First-principles data

| formula | case | functional | remark | ¹⁷O quadrupole coupling C_Q (eQV_zz/h) [MHz] | ηQ |
|---|---|---|---|---|---|
| InGaZnO₄ (amorphous, low density, 5.53 g/cm³) | O atom (bonded to 3 In; 3.27 Å from the defect) at interstitial H (charge -1; as H on metal; nearest metals Zn at 1.6 Å, Ga at 2.0 Å, Zn at 3.0 Å, Zn at 3.1 Å and In at 3.2 Å) | r2SCAN | such values missed their lab check; a learned potential made the glass; usually not the lowest form at this charge | 3.83 | 0.41 |